an O vacancy with added NH near the interface of amorphous SiO2 on amorphous InGaZnO4, 6.4 Å into the amorphous InGaZnO4 from interface 1 by TASK (remark: one site in one model; a metastable level in HSE06; the glass itself may hold the carrier; the passivant doesn't stay bonded at the defect; includes a wider rearrangement of the stack; an unsure charge correction; the same calculation in HSE06 missed its lab check) => ε(+5/+4) − E_VBM, a-InGaZnO4 0.04 eV, ε(+4/+3) − E_VBM, a-InGaZnO4 0.40 eV